Simulation summary

| crystal | symmetry | functional | crystal density [g cm⁻³] | mean distance to the closest neighbouring atom [Å] | lattice parameter a [Å] | lattice parameter c [Å] | average distance d_avg from Sc to the 8 nearest atoms [Å] | average distance d_avg from Y to the 8 nearest atoms [Å] |
|---|---|---|---|---|---|---|---|---|
| K2YScTe8 | P422 | HSE06 hybrid DFT | 5.110 | 2.994 | 6.755 | 8.780 | 3.077 | 3.195 |